Computed values

- trigonal intermetallic Ti5V7 (space group P-3m1, no. 164), Zr-on-Ti substitution (next to 6 V), 1 out of 15: SG4 (remark: doubtful: it includes the strain energy of another functional's geometry) substitution energy 0.15 eV
- CoNiAg14 (space group Cmmm): mBEEF density of states within about 0.4 eV of the Fermi level 0.348 states/eV per atom, spin polarisation near the Fermi level -1.57 %, largest spin moment on one atom 1.987 μB
- tetragonal barium manganese iridium arsenide (BaMnIrAs2) (space group I-4m2, no. 119), neutral Mn-site vacancy, 25-atom supercell, elemental reference states: DFT (PBEsol) (remark: not the ground state) formation energy 0.61 eV
- CaYNi2As2 (space group P63/mmc), neutral Y vacancy, 36-atom cell: PBEsol+DMFT largest lasting moment of a d shell in the paramagnet 0.138 μB, largest instantaneous moment of a d shell 0.980 μB
- orthorhombic intermetallic Ni3Al2 (space group Fdd2, no. 43): DFT-LDA theoretical band gap 0.00 eV
- monoclinic rubidium calcium zinc selenide (Rb2CaZn2Se4) (space group C2/m, no. 12), (010)-oriented surface, film thickness 4.1 Å: DFT-LDA ionization potential 4.59 eV
- cubic Mn8Co4SiGe3 (space group P-43m, no. 215): DFT (r2SCAN) volume 13.0 Å³/atom
- rhombohedral HgZn4S4Se (space group R3m, no. 160): DFT (r2SCAN) theoretical widest gap near the Fermi level 1.270 eV, theoretical gap between filled and empty levels 1.270 eV
- tetragonal cesium magnesium iodide (Cs2MgI4) (space group I4/mmm, no. 139), (100)-oriented surface, film thickness 11.6 Å: PBEsol+D3 ionization potential 4.96 eV
- orthorhombic intermetallic Au5Ag6Ga (space group Immm, no. 71), (001)-oriented surface, film thickness 6.0 Å: hybrid DFT (HSE06) (remark: doubtful) density of states within about 0.2 eV of the Fermi level 0.294 states/eV per atom
- orthorhombic intermetallic Ta11Ru (space group Immm, no. 71), (001)-oriented surface, film thickness 6.9 Å: hybrid DFT (HSE06) work function 4.92 eV
- Ti2As (space group P31m), Sc substituting for Ti (12-fold site), 1 in 18: DFT (r2SCAN) density of states within about 0.4 eV of the Fermi level 0.822 states/eV per atom